Compound	Space group	Method	Remark	Mixing enthalpy (reference states: Sc and Li, both in space group Fm-3m) [meV per atom]
Li₃Sc	Pm-3m	DFT (PBE)	doubtful: the cell and its end members may not have kept one structure	251.7